Simulation summary

| compound | space group | case | theory | remark | ²⁵Mg isotropic hyperfine coupling constant [MHz] | b(²⁵Mg) = (A∥ − a)/2 [MHz] |
|---|---|---|---|---|---|---|
| MgO | Fm-3m | Ga on Mg's site next to a vacancy of Mg, charge +1, spin 1, about C2v symmetry, nucleus: Mg with 6 O at 2.01 to 2.23 Å, 2.23 Å from the atom with the most spin, mean of 2 alike | r²SCAN on HSE06 geometries | the isotropic part lacks core polarization | 2.29 | -0.33 |